{"compound": "amorphous MoO3 slab with a surface OH density of 4.1 per nm², modeling the native oxide on molybdenum", "system": "reaction O-H* + MoO2(acac)2 → O-MoO(OH)(acac)2* (MoO2(acac)2 = bis(acetylacetonato)dioxomolybdenum), 1.46 nm² cell, gas at 10 Pa", "method": "transition-state theory on HSE06-D3(BJ)//r²SCAN+rVV10", "remark": "r2SCAN+rVV10 missed its lab check on sticking probabilities; an upper limit; from a constrained structure, not a true saddle; one patch of a glass that a learned potential made; the product can fall back, so it assumes a further step that takes 1 s; with estimated vibrations", "log10 of the net rate per site in s⁻¹, ignoring competing reactions (150 °C)": -14.5, "log10 of the net rate per site in s⁻¹, ignoring competing reactions (250 °C)": -12.3, "log10 of the net rate per site in s⁻¹, ignoring competing reactions (350 °C)": -12.7, "log10 of the net rate per site in s⁻¹, ignoring competing reactions (450 °C)": -13.3}
{"compound": "cleavage of the MoO2–H bond in gas-phase MoO2H", "method": "CCSD(T)//ωB97X-D3(BJ)", "remark": "not checked against measurements; some of this molecule's thresholds have a large triples correction", "bond dissociation energy at 0 K [eV]": 3.06}
{"compound": "α-cristobalite SiO2(101) surface with a single-silanol density of 4.9 nm⁻²", "system": "reaction O-SiH2(NHtBu)* + NH3 → O-SiH2(NH2)* + tBuNH2 (co-reactant's ligand exchange; following O-H* + SiH2(NHtBu)2 → O-SiH2(NHtBu)* + tBuNH2; the grafted Si is bonded to one O of the surface), 1.63 nm² cell", "method": "transition-state theory on ωB97M-V//r²SCAN+rVV10 with a CCSD(T) cluster correction", "remark": "r2SCAN+rVV10 missed its lab check on barriers; a higher saddle may lie on the way; a lower path may exist; the products lie above the transition state", "log10 of the rate of crossing the barrier in s⁻¹ (from the gas at 1 Torr, per free site, 100 °C)": -4.5, "log10 of the rate of crossing the barrier in s⁻¹ (from the gas at 1 Torr, per free site, 200 °C)": -3.3, "log10 of the rate of crossing the barrier in s⁻¹ (from the gas at 1 Torr, per free site, 300 °C)": -2.6, "log10 of the rate of crossing the barrier in s⁻¹ (from the gas at 1 Torr, per free site, 400 °C)": -2.0, "log10 of the rate constant of crossing the barrier in s⁻¹ (from the adsorbed state, 100 °C)": -1.2, "log10 of the rate constant of crossing the barrier in s⁻¹ (from the adsorbed state, 200 °C)": 1.5}
{"compound": "near-interfacial V_O in an amorphous Al2O3/In3GaZn2O8 bilayer, both layers amorphous", "system": "2.2 Å into the amorphous Al2O3 from interface 1", "method": "TASK", "remark": "one site in one model; a metastable level in HSE06; the same calculation in HSE06 missed its lab check", "transition level above valence band of amorphous In3GaZn2O8 (+1/0) [eV]": 1.90}
{"compound": "gas-phase reaction e + AlHI2 → AlI2 + H⁺ + 2e", "method": "ωB97M-V//ωB97X-D3(BJ)", "remark": "not checked against measurements", "thermochemical threshold energy at 0 K [eV]": 16.88}
{"compound": "fluorinated bixbyite Y2O3(111) with 3.1 F/nm²", "system": "reaction YCl2* + F* + HCl(g) → YCl3* + HF(g) at a top Y atom (originally bonded to 3 O and 3 F), 1.94 nm² cell", "method": "rev-vdW-DF2//r²SCAN+rVV10", "remark": "not checked against measurements; a state may be metastable", "reaction energy of the ligand's uptake [eV]": 0.14}
{"compound": "a-InGaZnO4 model prepared by cooling at 270 K/ps", "system": "In atom (bonded to 5 O; 3.08 Å from the defect) at interstitial H (charge +1; as a hydroxyl; nearest metals Zn at 2.5 Å, Ga at 2.6 Å, In at 2.6 Å, Zn at 2.9 Å and In at 3.1 Å)", "method": "HSE06 on r²SCAN geometries", "remark": "such values missed their lab check, which had only other elements; a learned potential made the glass", "quadrupole coupling C_Q of ¹¹⁵In [MHz]": 267}
{"compound": "AlEt3 adsorbed on bare Pt(111)", "system": "coverage 0.94 per nm², reacted: split into AlC2H5 (on Pt) and 2 × C2H5 (on Pt), 2 Al-C bonds opened", "method": "vdW-DF2", "remark": "the same calculation in r2SCAN+rVV10 missed its lab check; counts from the monomer, though the vapour can be largely dimers; other products may be lower", "reactive adsorption energy from the gas (negative if exothermic) [eV]": -3.24}
{"compound": "(0001) face of 4H-SiC with a single OH on every outermost silicon", "system": "reaction O-H* + Ru(EtCp)2 → O-Ru(EtCp)* + EtCpH (Ru(EtCp)2 = bis(ethylcyclopentadienyl)ruthenium), 0.98 nm² cell", "method": "optB88-vdW//r²SCAN+rVV10", "remark": "r2SCAN+rVV10 missed its lab check on barriers; a higher saddle may lie on the way; crowded by its periodic images; on the hexagonally stacked one of this polytype's two terraces; the saddle covers only part of the step", "activation barrier (from the adsorbed state) [eV]": 2.66, "transition-state energy (relative to the separated reactants) [eV]": 1.63}
{"compound": "gaseous HfMeF", "system": "name: fluoro(methyl)hafnium", "method": "B2GP-PLYP-D3(BJ)//ωB97X-D3(BJ)", "remark": "not checked against measurements; the spin-orbit correction may lower a closed shell slightly too much", "vertical ionization energy [eV]": 7.11, "adiabatic ionization energy [eV]": 6.90, "vertical electron affinity [eV]": 0.46, "adiabatic electron affinity [eV]": 0.54}
{"compound": "atomic I adsorbed on hydroxylated α-Al2O3(0001), with 15.3 bridging OH per nm²", "system": "coverage 0.73 per nm²", "method": "ωB97M-V//r²SCAN+rVV10", "remark": "not checked against measurements", "adsorption energy (negative if bound) [eV]": -0.63, "adsorption energy (against half a free I2 molecule) [eV]": 0.27}
{"compound": "amorphous TiO2", "system": "reaction Ti-O + H2O → Ti-OH + H-O of one molecule with one Ti-O bond, at one 1.92 Å bond picked as typical, with the attacked Ti bonded to 6 O, and the leaving O to 3 Ti at angles of 97° and 155° to the bond", "method": "r²SCAN+rVV10", "remark": "this method missed its lab check on reaction energies; a learned potential made the glass; other bonds change too; the search is unsure in glasses with a metal; the attacked bond doesn't fully break", "free energy of reaction (each gas at 1 bar, 25 °C) [eV]": 0.88, "free energy of reaction (each gas at 1 bar, 400 °C) [eV]": 1.54, "free energy of reaction (each gas at 1 bar, 900 °C) [eV]": 2.38}
{"compound": "Bi + Bi system (two neutral atoms in free space)", "system": "lowest electronic state found, relative to the separate atoms", "method": "scalar-relativistic ωB97M-V", "remark": "not checked against measurements; lacks spin-orbit coupling, which matters here", "interaction energy (2 Å apart) [eV]": 4.716, "interaction energy (2.2 Å apart) [eV]": 0.141, "interaction energy (2.4 Å apart) [eV]": -1.636, "interaction energy (2.6 Å apart) [eV]": -2.021}
{"compound": "Mo(CH2CHCH2)(CO)2(ads) → Mo(CO)2(ads) + CH2CHCH2(ads) on Mo(321)", "method": "rev-vdW-DF2", "remark": "this method puts whole depositions too far uphill", "reaction energy (each species adsorbed separately) [eV]": -0.15}
{"compound": "H-terminated Si0.5Ge0.5(100)-(2×1) (one H per dimer atom)", "system": "reaction Si-H* + GeH4 → Si-GeH3* + H2, 1.22 nm² cell", "method": "ωB97M-V//r²SCAN+rVV10", "remark": "not checked against measurements; one random arrangement of the alloy; other bonds change too", "reaction energy (from the separated reactants to the adsorbed products) [eV]": -0.30, "reaction energy (from the separated reactants to the separated products) [eV]": -0.25, "desorption energy of the gaseous product [eV]": 0.04}
{"compound": "bulk ZnO (P63mc) in which niobium occupies 2.78% of the zinc positions (impurity density 1.2×10²¹ cm⁻³)", "system": "periodic array of neutral dopants, at the undoped r2SCAN lattice, site symmetry m, no spin-orbit coupling", "method": "TASK on r²SCAN geometries", "remark": "not checked against measurements; another form is close in energy, and other methods may prefer it", "mean energy of the second-lowest majority-spin Nb d level in the conduction band (above the valence band edge) [eV]": 5.25, "bottom of the second-lowest majority-spin Nb d level in the conduction band (above the valence band edge) [eV]": 4.78, "top of the second-lowest majority-spin Nb d level in the conduction band (above the valence band edge) [eV]": 6.13, "filling of the second-lowest majority-spin Nb d level in the conduction band [%]": 0.0, "share on Nb of the second-lowest majority-spin Nb d level in the conduction band [%]": 50}
{"compound": "cubic iridium (Ir)", "space_group": "Fm-3m, no. 225", "system": "freestanding 1.09 nm (110) film, 8 atomic layers, with 9.5 N atoms/nm² adsorbed in an ordered layer on the top face, 300 K, current along [1-10]", "method": "PBEsol on rescaled r²SCAN geometries", "remark": "not checked against measurements; for the clean film: a lower magnetic state may have been missed; for the clean film: functionals differ widely on its moments", "ratio to the clean film's ballistic conductance (along the same crystal direction)": 0.877}
{"compound": "clean (100) surface of TiN", "system": "reaction RuCp2 → C10H9Ru* + H* (by C-H scission, with the H going to the surface's N; RuCp2 = bis(cyclopentadienyl)ruthenium) at a full inhibitor layer of butanethiol (bound by BuSH → C4H9S* + ½ H2; 5.6 per nm²), less one molecule per cell,, 1.78 nm² cell, gas at 10 Pa", "method": "transition-state theory on optB88-vdW//r²SCAN+rVV10", "remark": "not checked against measurements; a higher saddle may lie on the way; an unconfirmed saddle; other bonds change too; the reference layer relaxed to a lower form; with estimated vibrations", "Arrhenius activation energy of the reaction from the adsorbed state (250 °C) [eV]": 3.73, "log10 of the rate constant of the reaction from the adsorbed state in s⁻¹ (250 °C)": -23.2, "log10 of the reverse rate constant in s⁻¹ (250 °C)": 4.6, "log10 of the forward rate per site in s⁻¹, ignoring the reverse reaction (250 °C)": -30.0}
{"compound": "OH/NH-covered β-Si3N4(0001), with 6.0 OH nm⁻² and 6.0 NH nm⁻²", "system": "reaction Mo(MeCp)(CO)2(NO) → Mo(MeCp)(CO)(NO)* + CO (Mo(MeCp)(CO)2(NO) = dicarbonyl(methylcyclopentadienyl)(nitrosyl)molybdenum), 1.50 nm² cell", "method": "ωB97M-V//r²SCAN+rVV10", "remark": "not checked against measurements; the slab has a lower form", "reaction energy (from the separated reactants to the adsorbed products) [eV]": 0.15, "reaction energy (from the separated reactants to the separated products) [eV]": 0.24, "desorption energy of the gaseous product [eV]": 0.09}
{"compound": "gas-phase reaction e + BF(NH2) → B(NH2) + F⁺ + 2e", "method": "r²SCAN-D4//ωB97X-D3(BJ)", "remark": "not checked against measurements", "thermochemical threshold energy at 0 K [eV]": 23.46}
{"compound": "gas-phase reaction Nb(NtBu)(OH)3 → Nb(NtBu)(OH)2 + OH", "method": "CCSD(T)//PBE0-D3(BJ)", "remark": "not checked against measurements", "bond dissociation enthalpy at 298 K [kJ/mol]": 489.5}
{"compound": "Ti on S's site in free-standing monolayer 2H-WS2", "method": "dielectric-dependent range-separated hybrid r²SCAN", "most stable charge with Fermi level in mid gap [e]": 0.00, "highest stable charge [e]": 1, "lowest stable charge [e]": -1}
{"compound": "gas-phase W(C2H4)(CO)4 fragmentation yielding W(C2H4)(CO)3 and CO", "method": "r²SCAN-D4//ωB97X-D3(BJ)", "remark": "not checked against measurements", "bond dissociation energy at 0 K [eV]": 2.08}
{"compound": "Al-terminated θ-CuAl2(100) under a thin melt-quenched TiN layer", "system": "layer of 43 atoms per nm², mean of 2 samples, cut with its top layer 1.09 Å above the next (Al) layer, 115 Å² surface cell", "method": "r2SCAN", "remark": "a learned potential made the layer; the bare face reconstructs in this cell", "mean Al-N bond length between added atoms and the substrate [Å]": 1.97, "mean Al-Ti bond length between added atoms and the substrate [Å]": 2.90, "mean Cu-Ti bond length between added atoms and the substrate [Å]": 3.24}
{"compound": "gaseous PMe", "method": "PBE0-D3(BJ)", "dipole moment [D]": 1.44, "HOMO energy [eV]": -6.57, "theoretical HOMO-LUMO gap [eV]": 4.29, "zero-point energy [kJ/mol]": 93.9, "standard entropy at 298 K [J/(mol K)]": 244, "harmonic wavenumber of the strongest infrared band [cm-1]": 1436}
{"compound": "bare GaN (10-10) substrate", "system": "surface N atom (bonded to 3 Ga, and to Si of the adsorbate; 0.2 Å above the adsorbate-free surface's top heavy atom) beside reacted SiMe3(NMe2) (split into C4H12NSi (on Ga and N) and CH3 (on Ga)), coverage 1.01 per nm²", "method": "r²SCAN+rVV10", "remark": "other products may be lower", "shortest bond length N-Ga [Å]": 1.99, "longest bond length N-Ga [Å]": 2.06, "bond length N-Si (to the adsorbate) [Å]": 1.75}
{"compound": "polar orthorhombic (Pca21) Hf0.5Zr0.5O2 with Y on 6.25% of the cation sites and Ta on 6.25% of the cation sites", "system": "stress-free, one quasi-random Hf14Zr14Y2Ta2O64 cell, uniform polarization reversal through the tetragonal structure", "method": "r²SCAN+rVV10", "volume per cation site (at the transition state) [Å³]": 33.79, "theoretical band gap (at the transition state) [eV]": 4.32}
{"compound": "gas-phase protolysis Si(CH3)3(N(CH3)2) + N2H4 → Si(CH3)3(NHNH2) + HN(CH3)2", "method": "ωB97X-D3(BJ)", "activation entropy at 298 K and 1 bar (from separated reactants, singlet path) [J/(mol K)]": -188.5, "zero-point contribution to the activation enthalpy (from separated reactants, singlet path) [kJ/mol]": -0.9}
{"compound": "H2S molecule adsorbed on the bare (001) facet of W2N in the tetragonal β-Mo2N structure", "system": "coverage 0.68 per nm², intact", "method": "vdW-DF2", "remark": "the clean slab may have lower forms; the surface is metastable, as it has a lower form; at best metastable, as a reacted form is lower in r2SCAN+rVV10; a bond of the surface opens", "shortest bond from adsorbate S to surface W [Å]": 2.65}
{"compound": "the gas-phase dissociative electron attachment e⁻ + MoH2Cl3 → MoHCl3⁻ + H", "method": "B2GP-PLYP-D3(BJ)//ωB97X-D3(BJ)", "remark": "not checked against measurements", "thermochemical threshold energy at 0 K [eV]": -0.51}
{"compound": "gaseous GeMe3(NMe2)", "system": "name: (dimethylamino)trimethylgermane", "method": "ωB97X-D3(BJ)", "Ge-C distance (center to ligand) [Å]": 1.948, "Ge-N distance [Å]": 1.854, "smallest C-Ge-C angle [degrees]": 110, "largest C-Ge-C angle [degrees]": 111, "smallest C-Ge-N angle [degrees]": 108, "largest C-Ge-N angle [degrees]": 111}
{"compound": "ferroelectric orthorhombic hafnium(IV) oxide", "system": "Ti atom occupying a Hf lattice site, net spin 2 μB at charge +2 and 1 μB at charge +1", "method": "r2SCAN", "remark": "the same atoms are lower as another defect; one charge would lose its carrier to a band; from an extrapolated curve; such barriers missed their lab check, and real ones can be far lower", "classical capture barrier from the configuration-coordinate curves (hole capture at charge +1) [eV]": 0.34, "Marcus capture barrier (hole capture at charge +1) [eV]": 0.35}